Relaxed structures from a DFT study of Sn on Si's site at the C core of the 90° Shockley partial in SiC (F-43m)

They can include metastable forms and reference structures, such as a clean host or a free molecule. Learned potentials proposed many of the starting structures, and made any amorphous part.

The defect in the perfect supercell (C288Si287Sn, charge +2), relaxed in r2SCAN:
576
Lattice="16.0065 -15.0911 0 16.0065 15.0911 0 0 0 12.3218" pbc="T T T"
C 16.006 -13.205 0
Si 17.785 -12.578 0
C 12.448 -10.686 0
C 17.781 -10.693 0.001
Si 14.227 -10.059 0
Si 19.559 -10.066 0
C 8.891 -8.172 0
C 14.225 -8.174 0
C 19.552 -8.18 0.002
Si 21.328 -7.553 0.002
Si 10.67 -7.544 -0.001
Si 16.003 -7.547 0
C 10.67 -5.659 0
C 16 -5.661 0.001
C 21.303 -5.664 0.015
Si 7.116 -5.03 -0.001
Si 12.448 -5.031 -0.001
Si 17.777 -5.032 0.001
Si 23.071 -5.037 0.016
C 7.115 -3.144 0
C 12.449 -3.146 0
C 17.782 -3.146 0
C 23.118 -3.144 0
C 28.457 -3.145 0
Si 3.56 -2.516 0
Si 8.894 -2.516 0
Si 14.227 -2.518 -0.001
Si 19.56 -2.516 0
Si 24.888 -2.468 0.016
C 3.558 -0.63 0
C 8.893 -0.631 0.001
C 14.229 -0.633 0
C 19.562 -0.63 0
C 24.889 -0.593 0.015
C 30.237 -0.627 0
Si 0.003 0 0
Si 5.337 -0.002 0
Si 10.672 -0.003 0
Si 16.007 -0.002 -0.001
Si 21.34 0.002 0
Si 26.678 0.014 0.002
C 5.335 1.883 0.001
C 10.672 1.882 0.001
C 16.008 1.883 0
C 21.341 1.888 0
C 26.677 1.897 0.001
Si 7.115 2.511 0.001
Si 12.452 2.509 -0.001
Si 17.786 2.514 -0.001
Si 23.118 2.522 0.001
Si 28.457 2.521 0
C 7.113 4.396 0.001
C 12.453 4.394 0.001
C 17.787 4.4 0
C 23.119 4.407 0
Si 8.893 5.024 0
Si 14.231 5.026 0
Si 19.565 5.031 -0.001
Si 24.898 5.034 0
C 8.893 6.914 0
C 14.232 6.913 0.001
C 19.566 6.916 0
Si 10.691 7.508 0.03
Si 16.011 7.544 0
Si 21.343 7.547 -0.001
C 16.013 9.43 0.001
C 21.344 9.432 0
Si 12.49 10.053 0.029
Si 17.791 10.06 -0.001
C 17.788 11.946 0
Si 14.233 12.577 0
C 10.768 9.361 0.163
Si 15.117 -12.576 1.54
C 15.114 -10.691 1.54
C 20.451 -10.692 1.54
Si 11.559 -10.058 1.54
Si 16.893 -10.063 1.54
C 11.558 -8.173 1.54
C 16.889 -8.177 1.541
C 22.228 -8.177 1.54
Si 8.003 -7.543 1.54
Si 13.336 -7.546 1.54
Si 18.667 -7.548 1.542
C 8.004 -5.658 1.54
C 13.335 -5.66 1.54
C 18.658 -5.662 1.546
C 24.008 -5.66 1.539
Si 9.782 -5.03 1.54
Si 15.113 -5.032 1.54
Si 20.432 -5.032 1.548
C 4.449 -3.145 1.54
C 9.782 -3.145 1.54
C 15.115 -3.147 1.54
C 20.447 -3.145 1.542
C 25.787 -3.144 1.539
Si 6.227 -2.516 1.54
Si 11.56 -2.517 1.54
Si 16.893 -2.517 1.54
Si 22.227 -2.513 1.541
Si 27.568 -2.514 1.54
C 0.891 -0.629 1.541
C 6.226 -0.63 1.541
C 11.561 -0.632 1.541
C 16.895 -0.631 1.54
C 22.228 -0.626 1.542
C 27.566 -0.627 1.54
Si 2.67 -0.001 1.54
Si 8.005 -0.003 1.54
Si 13.34 -0.004 1.539
Si 18.673 -0.001 1.539
Si 24.003 0.019 1.548
Si 29.346 0.001 1.54
C 2.668 1.885 1.541
C 8.004 1.883 1.541
C 13.341 1.88 1.54
C 18.674 1.885 1.54
C 24.004 1.9 1.546
C 29.344 1.887 1.54
Si 4.447 2.513 1.54
Si 9.783 2.51 1.541
Si 15.119 2.511 1.539
Si 20.452 2.516 1.54
Si 25.786 2.522 1.541
C 9.784 4.395 1.542
C 15.12 4.397 1.54
C 20.453 4.402 1.54
C 25.786 4.406 1.541
Si 6.224 5.027 1.54
Si 11.569 5.01 1.549
Si 16.898 5.028 1.539
Si 22.231 5.034 1.54
C 16.9 6.914 1.54
C 22.231 6.919 1.54
Si 8.002 7.543 1.541
Si 13.351 7.537 1.547
Si 18.678 7.545 1.539
C 18.68 9.431 1.54
Si 15.138 10.059 1.548
Si 20.457 10.061 1.539
C 15.122 11.946 1.541
Si 16.901 12.576 1.54
Si 25.797 -5.037 1.583
C 11.577 6.885 1.561
C 13.372 9.425 1.561
C 16.006 -13.206 3.08
Si 17.785 -12.577 3.08
C 12.447 -10.69 3.08
C 17.783 -10.691 3.081
Si 14.226 -10.061 3.08
Si 19.562 -10.062 3.08
C 8.891 -8.172 3.081
C 14.224 -8.176 3.081
C 19.56 -8.176 3.081
Si 10.669 -7.545 3.08
Si 16.002 -7.547 3.081
Si 21.339 -7.547 3.08
C 10.669 -5.659 3.081
C 15.999 -5.661 3.082
C 21.336 -5.66 3.082
Si 7.116 -5.029 3.08
Si 12.447 -5.031 3.08
Si 17.776 -5.032 3.083
Si 23.116 -5.03 3.081
C 7.115 -3.144 3.081
C 12.448 -3.146 3.081
C 17.781 -3.146 3.081
C 23.117 -3.144 3.081
C 28.458 -3.147 3.081
Si 3.561 -2.515 3.08
Si 8.894 -2.516 3.08
Si 14.227 -2.518 3.079
Si 19.559 -2.514 3.081
Si 24.896 -2.512 3.081
C 3.559 -0.629 3.081
C 8.893 -0.631 3.081
C 14.229 -0.634 3.08
C 19.56 -0.629 3.081
C 24.896 -0.625 3.081
C 30.235 -0.63 3.08
Si 0.001 -0.001 3.08
Si 5.338 -0.001 3.08
Si 10.672 -0.004 3.08
Si 16.006 -0.003 3.079
Si 21.338 0.002 3.081
Si 26.676 0.002 3.08
C 5.336 1.885 3.081
C 10.673 1.881 3.081
C 16.008 1.882 3.08
C 21.34 1.888 3.081
C 26.675 1.888 3.08
Si 7.115 2.513 3.08
Si 12.454 2.504 3.082
Si 17.786 2.514 3.079
Si 23.116 2.523 3.082
Si 28.455 2.516 3.08
C 7.115 4.399 3.081
C 12.458 4.386 3.086
C 17.787 4.399 3.08
C 23.118 4.407 3.082
Si 8.895 5.027 3.081
Si 14.234 5.022 3.082
Si 19.565 5.031 3.079
Si 24.897 5.034 3.08
C 8.895 6.914 3.081
C 14.239 6.908 3.085
C 19.566 6.916 3.08
Si 10.678 7.536 3.087
Si 16.016 7.542 3.081
Si 21.344 7.548 3.079
C 10.678 9.425 3.106
C 16.023 9.428 3.086
C 21.345 9.433 3.08
Si 12.459 10.057 3.086
Si 17.796 10.06 3.082
C 17.789 11.946 3.081
Si 14.231 12.575 3.08
Si 15.117 -12.577 4.62
C 15.115 -10.691 4.62
C 20.452 -10.691 4.621
Si 11.558 -10.06 4.62
Si 16.894 -10.062 4.62
C 11.557 -8.174 4.621
C 16.892 -8.176 4.621
C 22.23 -8.176 4.621
Si 8.003 -7.543 4.62
Si 13.335 -7.546 4.62
Si 18.671 -7.547 4.62
C 8.003 -5.658 4.621
C 13.334 -5.661 4.621
C 18.669 -5.661 4.621
C 24.008 -5.66 4.621
Si 9.782 -5.03 4.62
Si 15.111 -5.032 4.62
Si 20.448 -5.031 4.62
Si 25.79 -5.032 4.62
C 4.45 -3.144 4.621
C 9.782 -3.145 4.621
C 15.114 -3.147 4.621
C 20.449 -3.144 4.621
C 25.787 -3.144 4.621
Si 6.228 -2.515 4.62
Si 11.56 -2.518 4.62
Si 16.892 -2.516 4.62
Si 22.228 -2.514 4.62
Si 27.567 -2.516 4.62
C 0.89 -0.63 4.621
C 6.226 -0.63 4.621
C 11.561 -0.633 4.621
C 16.894 -0.631 4.621
C 22.228 -0.628 4.621
C 27.566 -0.629 4.621
Si 2.67 0 4.62
Si 8.005 -0.002 4.62
Si 13.341 -0.007 4.62
Si 18.672 0 4.62
Si 24.007 0.003 4.62
Si 29.345 0 4.62
C 2.668 1.885 4.621
C 8.005 1.884 4.621
C 13.343 1.876 4.621
C 18.673 1.886 4.621
C 24.006 1.89 4.621
C 29.344 1.886 4.62
Si 4.447 2.514 4.62
Si 9.784 2.511 4.62
Si 15.12 2.509 4.62
Si 20.451 2.517 4.62
Si 25.786 2.518 4.62
C 9.785 4.397 4.621
C 15.123 4.394 4.621
C 20.452 4.402 4.621
C 25.786 4.403 4.62
Si 6.225 5.029 4.62
Si 11.567 5.02 4.62
Si 16.9 5.027 4.62
Si 22.229 5.036 4.62
C 11.569 6.906 4.622
C 16.904 6.912 4.621
C 22.231 6.92 4.621
Si 8.003 7.544 4.62
Si 13.347 7.539 4.62
Si 18.68 7.545 4.62
C 13.351 9.426 4.621
C 18.685 9.431 4.621
Si 15.129 10.058 4.62
Si 20.459 10.062 4.62
C 15.121 11.945 4.621
Si 16.9 12.575 4.62
C 10.678 9.426 6.137
C 16.006 -13.206 6.161
Si 17.785 -12.577 6.16
C 12.447 -10.689 6.16
C 17.783 -10.691 6.161
Si 14.226 -10.061 6.16
Si 19.562 -10.062 6.16
C 8.891 -8.172 6.161
C 14.224 -8.176 6.16
C 19.56 -8.176 6.161
Si 10.669 -7.545 6.16
Si 16.002 -7.547 6.159
Si 21.339 -7.547 6.16
C 10.669 -5.659 6.161
C 15.999 -5.661 6.16
C 21.336 -5.66 6.16
Si 7.116 -5.029 6.161
Si 12.447 -5.031 6.16
Si 17.776 -5.031 6.157
Si 23.116 -5.03 6.159
C 7.115 -3.144 6.161
C 12.448 -3.146 6.161
C 17.781 -3.146 6.16
C 23.118 -3.144 6.161
C 28.458 -3.147 6.161
Si 3.561 -2.515 6.16
Si 8.894 -2.516 6.16
Si 14.227 -2.518 6.161
Si 19.559 -2.514 6.159
Si 24.896 -2.512 6.159
C 3.559 -0.629 6.161
C 8.893 -0.631 6.161
C 14.228 -0.634 6.162
C 19.56 -0.629 6.16
C 24.896 -0.625 6.16
C 30.235 -0.63 6.161
Si 0.001 -0.001 6.16
Si 5.338 -0.001 6.16
Si 10.672 -0.004 6.16
Si 16.006 -0.003 6.161
Si 21.338 0.002 6.159
Si 26.676 0.002 6.16
C 5.336 1.885 6.161
C 10.673 1.881 6.161
C 16.008 1.883 6.162
C 21.34 1.888 6.16
C 26.675 1.888 6.16
Si 7.115 2.513 6.16
Si 12.454 2.504 6.158
Si 17.785 2.514 6.161
Si 23.117 2.523 6.157
Si 28.455 2.516 6.16
C 7.115 4.4 6.161
C 12.458 4.386 6.157
C 17.787 4.399 6.162
C 23.118 4.407 6.159
Si 8.895 5.027 6.16
Si 14.234 5.023 6.159
Si 19.565 5.031 6.161
Si 24.897 5.034 6.159
C 8.895 6.914 6.161
C 14.239 6.908 6.158
C 19.566 6.916 6.162
Si 10.677 7.537 6.154
Si 16.016 7.543 6.158
Si 21.344 7.548 6.161
C 16.023 9.429 6.156
C 21.345 9.433 6.162
Si 12.46 10.057 6.154
Si 17.796 10.06 6.158
C 17.79 11.946 6.161
Si 14.231 12.575 6.16
Si 15.117 -12.576 7.7
C 15.115 -10.691 7.701
C 20.451 -10.692 7.701
Si 11.559 -10.058 7.7
Si 16.893 -10.062 7.7
C 11.558 -8.173 7.701
C 16.89 -8.177 7.7
C 22.229 -8.177 7.702
Si 8.003 -7.543 7.7
Si 13.336 -7.545 7.7
Si 18.667 -7.548 7.698
C 8.004 -5.658 7.702
C 13.335 -5.66 7.701
C 18.659 -5.662 7.696
C 24.009 -5.66 7.703
Si 9.782 -5.03 7.701
Si 15.113 -5.032 7.7
Si 20.433 -5.031 7.692
Si 25.797 -5.037 7.658
C 4.449 -3.144 7.702
C 9.782 -3.145 7.702
C 15.115 -3.147 7.702
C 20.448 -3.144 7.699
C 25.787 -3.144 7.703
Si 6.227 -2.516 7.701
Si 11.56 -2.517 7.701
Si 16.893 -2.517 7.7
Si 22.227 -2.513 7.698
Si 27.568 -2.514 7.7
C 0.891 -0.629 7.701
C 6.226 -0.63 7.701
C 11.561 -0.632 7.702
C 16.895 -0.631 7.702
C 22.228 -0.626 7.699
C 27.566 -0.627 7.701
Si 2.67 -0.001 7.7
Si 8.005 -0.003 7.701
Si 13.34 -0.004 7.701
Si 18.673 -0.001 7.701
Si 24.003 0.019 7.692
Si 29.346 0.001 7.7
C 2.668 1.885 7.701
C 8.004 1.883 7.701
C 13.341 1.88 7.702
C 18.674 1.885 7.702
C 24.005 1.9 7.696
C 29.344 1.887 7.701
Si 4.447 2.513 7.701
Si 9.783 2.51 7.7
Si 15.119 2.511 7.701
Si 20.452 2.516 7.7
Si 25.786 2.522 7.698
C 9.784 4.396 7.701
C 15.12 4.397 7.702
C 20.453 4.402 7.702
C 25.786 4.406 7.7
Si 6.224 5.027 7.701
Si 11.569 5.011 7.692
Si 16.898 5.028 7.701
Si 22.231 5.034 7.7
C 11.577 6.885 7.682
C 16.9 6.914 7.702
C 22.231 6.919 7.701
Si 8.002 7.543 7.7
Si 13.351 7.537 7.693
Si 18.678 7.545 7.701
C 13.373 9.426 7.681
C 18.68 9.431 7.702
Si 15.138 10.059 7.691
Si 20.457 10.061 7.701
C 15.122 11.946 7.7
Si 16.901 12.576 7.7
C 10.768 9.362 9.08
C 16.006 -13.205 9.241
Si 17.785 -12.578 9.241
C 12.448 -10.686 9.241
C 17.781 -10.693 9.241
Si 14.227 -10.059 9.24
Si 19.559 -10.066 9.24
C 8.891 -8.172 9.241
C 14.225 -8.174 9.241
C 19.553 -8.18 9.24
Si 21.329 -7.553 9.238
Si 10.67 -7.544 9.241
Si 16.003 -7.547 9.24
C 10.67 -5.659 9.241
C 16 -5.661 9.241
C 21.304 -5.664 9.228
Si 7.116 -5.03 9.241
Si 12.448 -5.031 9.241
Si 17.777 -5.032 9.239
Si 23.072 -5.037 9.224
C 7.115 -3.144 9.242
C 12.449 -3.146 9.242
C 17.782 -3.146 9.241
C 23.118 -3.144 9.241
C 28.457 -3.145 9.242
Si 3.56 -2.516 9.241
Si 8.894 -2.516 9.241
Si 14.227 -2.518 9.241
Si 19.56 -2.516 9.24
Si 24.888 -2.467 9.224
C 3.558 -0.63 9.242
C 8.893 -0.631 9.242
C 14.229 -0.633 9.242
C 19.562 -0.63 9.242
C 24.889 -0.593 9.227
C 30.237 -0.627 9.241
Si 0.003 0 9.24
Si 5.337 -0.002 9.241
Si 10.672 -0.003 9.241
Si 16.007 -0.002 9.241
Si 21.34 0.002 9.24
Si 26.678 0.015 9.238
C 5.335 1.883 9.242
C 10.672 1.882 9.242
C 16.008 1.883 9.242
C 21.341 1.888 9.241
C 26.677 1.897 9.24
Si 7.115 2.511 9.241
Si 12.452 2.509 9.241
Si 17.786 2.514 9.241
Si 23.118 2.522 9.239
Si 28.457 2.521 9.24
C 7.113 4.396 9.242
C 12.453 4.394 9.242
C 17.787 4.4 9.242
C 23.119 4.407 9.241
Si 8.893 5.024 9.241
Si 14.231 5.026 9.241
Si 19.565 5.031 9.241
Si 24.898 5.035 9.24
C 8.893 6.914 9.242
C 14.232 6.913 9.241
C 19.566 6.916 9.242
Si 10.691 7.509 9.211
Si 16.011 7.544 9.241
Si 21.343 7.547 9.241
C 16.013 9.43 9.241
C 21.344 9.432 9.242
Si 12.49 10.053 9.21
Si 17.791 10.06 9.241
C 17.788 11.946 9.242
Si 14.233 12.577 9.24
Si 15.121 -12.571 10.781
C 15.116 -10.687 10.781
C 20.443 -10.702 10.782
Si 11.559 -10.057 10.781
Si 16.894 -10.061 10.781
C 11.558 -8.172 10.781
C 16.89 -8.176 10.782
C 22.203 -8.204 10.782
Si 8.003 -7.544 10.781
Si 13.337 -7.545 10.781
Si 18.667 -7.548 10.781
C 8.004 -5.658 10.782
C 13.336 -5.66 10.782
C 18.662 -5.662 10.782
C 23.816 -5.729 10.783
Si 9.782 -5.03 10.781
Si 15.114 -5.032 10.781
Si 20.437 -5.033 10.781
Sn 25.787 -5.03 10.781
C 4.448 -3.145 10.782
C 9.782 -3.145 10.782
C 15.116 -3.146 10.782
C 20.449 -3.146 10.782
C 25.787 -2.94 10.782
Si 6.227 -2.516 10.781
Si 11.56 -2.517 10.781
Si 16.894 -2.517 10.781
Si 22.228 -2.514 10.781
Si 27.587 -2.469 10.781
C 0.89 -0.631 10.782
C 6.226 -0.631 10.782
C 11.561 -0.632 10.782
C 16.895 -0.631 10.782
C 22.23 -0.627 10.782
C 27.583 -0.594 10.781
Si 2.669 -0.003 10.781
Si 8.005 -0.003 10.781
Si 13.34 -0.004 10.781
Si 18.674 -0.001 10.781
Si 24.005 0.015 10.781
Si 29.356 0.017 10.781
C 2.665 1.881 10.782
C 8.004 1.883 10.782
C 13.341 1.881 10.782
C 18.674 1.885 10.782
C 24.006 1.898 10.781
C 29.35 1.898 10.781
Si 4.443 2.508 10.781
Si 9.783 2.511 10.781
Si 15.119 2.512 10.781
Si 20.452 2.516 10.781
Si 25.787 2.523 10.781
C 9.783 4.397 10.782
C 15.12 4.398 10.782
C 20.453 4.402 10.782
C 25.787 4.407 10.781
Si 6.213 5.012 10.781
Si 11.563 5.023 10.781
Si 16.898 5.029 10.781
Si 22.231 5.034 10.781
C 11.563 6.912 10.782
C 16.899 6.915 10.782
C 22.231 6.919 10.782
Si 7.966 7.509 10.781
Si 13.343 7.542 10.781
Si 18.677 7.545 10.781
C 13.342 9.43 10.782
C 18.679 9.431 10.782
Si 15.124 10.06 10.781
Si 20.456 10.061 10.781
C 15.12 11.946 10.782
Si 16.899 12.575 10.781
